Calculated properties

[PET-OMat-S (machine-learned potential)] MgLa2Al (#123), neutral La-on-Al antisite defect, 32-atom host supercell, chemical potentials taken from the elemental phases: formation energy = 1.14 eV
[r2SCAN+SOC] HfZr3Nb (P-1), (010) surface, 21.0 Å film: work function = 3.74 eV
[EAM (force field)] FePt2Ni8 (C2/m): bulk modulus = 187 GPa
[vdW-DF] BaPt4Al6 (#187), neutral Al interstitial, calculated in a cell of 33 atoms: density of states within about 0.4 eV of the Fermi level = 0.329 states/eV per atom
[HSE06] (110) Zn2PAt surface (#122), 8.5 Å thick: calculated smallest direct gap = 2.813 eV
[MACE-MPA-0 (machine-learned potential)] PtPbAsO6 (P312), neutral O vacancy, 27-atom cell, from the pure elements: formation energy = 1.84 eV
[PBEsol] (010) Ca2CdSb2 surface (#62), 9.2 Å thick: electron affinity = 3.43 eV
[EAM (force field)] (0001) Pt7Pd2 surface (#162), 20.3 Å thick: surface energy = 2.42 J/m²
[LDA] (010) PdAuAg4 surface (#12), 6.1 Å thick (remark: doubtful: it includes the strain energy of another functional's geometry): surface energy = 1.59 J/m²
[MEAM (force field)] (010) Pt5Ni surface (#65), 17.4 Å thick: surface energy = 2.13 J/m²
[r2SCAN+rVV10] TiSnPtS6 (#8): mean spacing of the layers = 5.791 Å
[PBEsol] Ti7AgC8 (#69), short dopant–dopant distance: density of states within about 0.4 eV of the Fermi level = 0.280 states/eV per atom, interaction energy of the pair (negative for attraction) = -0.105 eV